According to r²SCAN, Cu$_6$Pt$_5$Ni$_3$Co$_2$ [No. 1] has a volume of 13 A^3/atom.
According to GGA-PBEsol, La$_2$Mg$_5$Ca [No. 139] has a formation energy from the elements of -0.1 eV/atom.
At the MACE-MPA-0 (machine-learned potential) level, the (010) SnGeSeTe surface [No. 9] (8.4 Å thick) shows a specific surface energy of 0.2 J m-2.
At the GGA-PBEsol level, the (010) AgCs$_2$Cl$_7$ surface [No. 139] (7.6 Å thick) shows a computed smallest direct gap of 1.124 eV.
At the r²SCAN level, the (110) Zn$_2$ScBa surface [No. 123] (7.5 Å thick) shows a ⟨d$_{NN}$⟩ of 2.940 Å, a height difference between the highest and lowest nuclei in the film of 6.360 Å and a minimum nearest-neighbour distance of 2.687 Å.
According to GGA-PBEsol, the (10-10) Ni$_5$Pd surface [No. 189] (11.3 Å thick) has a net spin moment of 0.6 μ_B/atom.
According to N12, BaCrP2O7 [P-1] has a largest single-site spin moment (m$_{max}$) of 3.635 μB.
At the GGA-PBEsol level, Te replacing P in Hg$_2$GeSiP$_4$ [No. 82] (1 in every 20 substituted) shows a computed maximum bandgap in the neighbourhood of the Fermi energy of 0.487 eV and a computed HOMO-LUMO energy gap ΔE$_{HL}$ of 0.000 eV.
According to r2SCAN+rVV10, a sheet of Mg2SeI2 [R-3m] (2 layers) has a CBM depth below vacuum of 3.2 eV.
According to HSE, a (110) film of Ta3Cr (about 9 Å thick, with W for the outermost Cr) has an electron work function of 5.0 eV.
At the r²SCAN level, Li substituting for V in D022 VAl3 [I4/mmm] (1 in 9) shows a substitutional energy of 1.6 eV.
At the HISS level, N replacing O (3-fold site) in Ta$_2$Sr$_2$O$_7$ [No. 12] (1 in every 21 substituted) shows a computed HOMO-LUMO energy gap ΔE$_{HL}$ of 3.362 eV, a net μ$_{spin}$ per cell of 1 μB and a largest single-site spin moment (m$_{max}$) of 0.686 μB.
According to GGA-PBEsol, the (100) Cu$_2$Ac$_2$O$_5$ surface [No. 12] (12.7 Å thick) has a specific surface energy of 0.5 J m-2.
At the r²SCAN level, Na replacing La in fergusonite NbLaO$_4$ [No. 15] (1 in every 4 substituted) shows a net μ$_{spin}$ per cell of 2 μB and a largest single-site spin moment (m$_{max}$) of 0.281 μB.
According to GGA-PBEsol, In replacing Nb in D022 Al$_3$Nb (In doping level: 11.1%) has an electronic density of states near the Fermi level (within about 0.4 eV) of 0.276 states/eV per atom.
At the rVV10 level, P replacing S (site 1 of 7) in Mo$_3$TaS$_7$Te [No. 156] (1 in every 28 substituted) shows an electronic density of states near the Fermi level (within about 0.4 eV) of 0.267 states/eV per atom.